First-principles data

[rev-vdW-DF2] NaTaI6 (space group C2/m): V/N = 38 Å^3/atom
[PBEsol+DMFT] Ni7Cd (space group Fm-3m): largest screened d-shell local moment in the paramagnetic phase = 0.283 Bohr magnetons, maximum short-time (τ = 0) d-shell moment = 1.032 Bohr magnetons, quasiparticle mass renormalisation = 2.273
[r2SCAN meta-GGA] Hg3CdSTe3 (space group Amm2, orthorhombic): maximum first-shell bond length around sulfur = 2.640 Å
[optB88-vdW] AlPt12Mo3 (space group P4/mmm, tetragonal): magnetic moment per atom = 0.3 μB/atom
[PET-OMat-S (machine-learned potential)] Y2Pt10Cd3Ga (space group Amm2): ΔH_f = -0.7 eV per atom
[PET-OMat-S+D3(BJ) (machine-learned potential)] NiPtTi2Si2 (space group R3m, rhombohedral), +2.4% [11-20] uniaxial strain: strain energy per atom = 5.762 meV/atom, uniaxial normal stress (compression negative) = 5.162 GPa
[PET-OMat-S (machine-learned potential)] Co5Ir2 (space group R-3m, rhombohedral), +1.5% biaxial strain parallel to (0001): strain energy per atom = 8.108 meV/atom, mean biaxial stress (tension positive) = 6.807 GPa
[DFT-LDA] SnAl2SrO6 (space group P-3m1, trigonal): electron effective mass = 0.37 m_0
[r2SCAN meta-GGA] BiCoRh2 (space group I4/mmm, tetragonal), uud state: magnetic moment per atom = 0.2 μB/atom
[N12] MoMnAs2 (space group Pmn2_1, orthorhombic), ↑↑↓↓: magnetic moment per atom = 0.0 μB/atom
[HSE12s] MgCdZnHgTe4 (space group Pmm2), +2% uniaxial strain along [010]: calculated band gap = 1.5 eV
[SevenNet-0 (machine-learned potential)] Au2SO3 (space group P2_1/c, monoclinic) (remark: doubtful: it relaxed to a cell whose proportions differ from the given one's by over 8%): incompressibility = 9 GPa